First-principles data

| crystal | space group | case | functional | remark | net spin on the atom (in its Voronoi cell) [electrons] |
|---|---|---|---|---|---|
| monoclinic HfO2 | P21/c | Ba on Hf's site next to F on O's site, charge 0, spin 1/2, on the O site with 3 Hf at a mean 2.08 Å, about C1 symmetry, nucleus: Hf with 7 O at 1.98 to 2.36 Å, 2.27 Å from the atom with the most spin | r2SCAN on HSE06 geometries | this charge is never the stable one | -0.012 |